## NbGaF$_6$ (niobium gallium fluoride), (001)-oriented slab, about 13 Å thick (on the ordered crystal's own axes), with Br for the outermost F
HSE06 hybrid DFT results
calculated direct band gap: 3.687 eV

## CdZn3Se2Te2 (P3m1)
HSE06 hybrid DFT results
calculated direct band gap: 0.854 eV